Computed values

[r2SCAN on HSE06 geometries] monoclinic HfO2 in P2_1/c, molybdenum in an interstitial position (Mo_i), charge -3, spin 1/2, about C1 symmetry, nucleus: Hf with 7 O at 2.10 to 2.28 Å and 1 Mo at 2.55 Å, 2.55 Å from the atom with the most spin (remark: this charge is never the stable one): net spin within the atom's Voronoi cell = 0.164 electrons
[ωB97M-V//r2SCAN+rVV10] SiO2(101) (α-cristobalite) with a trimethylsilyl (TMS) coverage of 2.4 nm⁻², bound through O, and an OH coverage of 2.4 nm⁻², etch step (*O)Si(CH3)3 + HF(g) + HF(g) → *OH + HF(g) + SiF(CH3)3(g) (HF breaking the last Si-O back bond, with a second HF as the proton's relay), surface area of 1.63 nm² per cell (remark: not checked against measurements): ΔEco-ads of the two molecules prior to reaction (negative means binding) = -1.22 eV, ΔE_rxn (separated reactants → separated products) = -0.31 eV, energy change from the separated reactants to the products as adsorbed, desorption not included = -1.12 eV, desorption energy (E_des) of both product molecules = 0.80 eV